DFT results

[DFT-r2SCAN] RbHO (Cmc21) (remark: without LO-TO splitting): maximum zone-center phonon frequency (no LO-TO splitting) = 3598 1/cm
[DFT-PBEsol] HgCu4 (I4/m), [110] axis strained uniaxially by +1% (remark: without LO-TO splitting): maximum zone-center phonon frequency (no LO-TO splitting) = 201 1/cm